Calculated properties

RPBE predicts that Cu diffusion along the coincidence-site-lattice interface between Ir(111) and O-terminated α-quartz SiO₂(0001) (13:4 heterointerface supercell, azimuthal angle 13.9°, misfit strain of -0.4% and -0.4% accommodated in SiO₂) (remark: the same calculation in r2SCAN missed its lab check; an idealized interface) has a segregation energy referenced to the solute's lowest-energy site in bulk Ir (negative values favor segregation) of -1.09 eV.

GGA-PBEsol predicts that interface diffusion of Th along the Ir(111)‖3C-SiC(111) coincidence interface (Si-terminated 3C-SiC) (4:3 heterointerface supercell, azimuthal angle 30°, misfit strain of 1.9% and 1.9% accommodated in SiC) (remark: the same calculation in r2SCAN missed its lab check; an idealized interface) has a segregation energy referenced to the solute's lowest-energy site in bulk Ir (negative values favor segregation) of -1.79 eV.

r2SCAN+rVV10 gives C diffusion along the coincidence interface of Ir(111) with two sheets of graphene (matched at 13:16 surface cells, rotated by 13.9°, graphene strained by -0.5% and -0.5%) (remark: the same calculation in r2SCAN missed its lab check; an idealized interface) a segregation energy referenced to the solute's lowest-energy site in bulk Ir (negative values favor segregation) of -2.25 eV.

GGA-PBEsol predicts that Ta at the Σ5 (001) twist grain boundary in fcc Ir (1.35 solute atoms per nm²) (remark: the same calculation in r2SCAN missed its lab check) has an E_seg at the most stable site (reference: most stable site in bulk Ir, negative = bound) of -0.25 eV.